DFT results

crystal & symmetry & system & theory & result \\
\hline
iridium ditelluride & P-3m1 & - & DFT-r2SCAN & net transport spin polarization along the majority-spin direction 0.00 %; lowest intraband plasma frequency over all polarization directions 4.18 eV; max. eigenvalue of the ω_p tensor 5.62 eV; ρλ 13.0 10⁻¹⁶ Ω m²; best-axis resistivity scaling figure of merit ρ_0 × λ 11.1 10⁻¹⁶ Ω m²; resistivity × electron MFP, worst axis 19.4 10⁻¹⁶ Ω m² \\
MoNb2B2 & P4/mbm & - & r2SCAN, with independent particles & imaginary part of the film's refractive index at 193 nm 2.49; thin-film refractive index (n) at λ = 193 nm 1.89; layer thickness d (OD = 3, λ = 193 nm) 42 nm \\
ScTbTe & P4/nmm & wavelength: 633, thickness: 10 & DFT-PBEsol & CIE 1976 colour parameter b* 11; chroma C* 11; flat-surface solar absorptance 48 %; light transmittance τ_v of a layer of thickness 10 nm under daylight illumination 32 %; width of the energy window where the principal components of Re ε differ in sign 0.00 eV; polarization contrast in reflectance at 633 nm 12 points \\
Sc4Rb2O7 & P-31m & - & DD-r2SCANH with spin-orbit coupling & calculated E_g 7.29 eV \\
hexagonal palladium monotelluride & - & (10-10) surface plane & r2SCAN+rVV10 & electron work function 4.97 eV \\
magnesium germanium diphosphide & I-42d & - & AMSET without the carriers' screening of phonons (r2SCAN's bands fitted to HSE06's, with spin-orbit coupling) & n-type carrier mobility at 900 K computed with AMSET 55 cm² V⁻¹ s⁻¹; AMSET power factor at 900 K and optimal electron doping 36.0 μW/(cm K²); Seebeck coefficient calculated with AMSET at 900 K and an electron concentration of 10¹⁹ cm⁻³ -397 μV/K; maximum figure of merit zT under electron doping at 900 K using an assumed lattice thermal conductivity 1.27; μ_e (AMSET, 900 K, second-best axis) 53 cm² V⁻¹ s⁻¹; intrinsic electron–polar-phonon scattering rate at 900 K 68.8 per ps \\
AlRe4Ti5 & P4/mmm & - & DFT-r2SCAN & calculated E_g 0.00 eV \\
Cu2AlBSe4 & I-4 & - & strained cells' stresses (r2SCAN) & input longitudinal modulus for the AMSET calculation 136 GPa \\
LiCa2CuN2 & P42/mnm & - & Meep, on r2SCAN+rVV10 with the gap of HSE06 & extinction ratio of the wire-grid polariser at a wavelength of 193 nm 20.0 dB; wire-grid transmission for the passed polarisation at 193 nm 27 % \\
Sn2MgO5 & Cmcm & - & harmonic phonons in HSE06 (as a correction to r2SCAN's) & average phonon frequency (HSE06) 379 1/cm; zero-point vibrational energy calculated with HSE06 70.5 meV/atom; lowest phonon frequency at cell-doubling wavevectors (HSE06, negative if imaginary) 57 1/cm; phonon ω_max (HSE06) 776 1/cm; rms vibrational amplitude of oxygen along a single axis at 0 K with the HSE06 hybrid functional 0.0555 angstrom; O mean force constant ⟨F⟩ from HSE06 234 N/m \\
Ba2In2O5 & Ima2 & - & HSE06, of the electrons alone, at long wavelengths & optical birefringence 0.062; refractive index (RI) 1.963 \\
InRhSm4 & F-43m & (211) surface plane & DFT-r2SCAN & surface energy γ 1.13 J/m² \\
Y2SiTe & R-3m & - & r2SCAN+rVV10 & volume 27.3 Å³/atom \\
ZnHgMg2S4 & I-42m & (001) surface plane & DFT-r2SCAN & surface energy γ 0.66 J/m² \\
LiLuO2 & I41/amd & - & DFT-HSE06 & calculated E_g 5.90 eV \\
Ta5W4 & I4/mmm & (110) surface & DFT-r2SCAN & surface energy γ 2.92 J/m² \\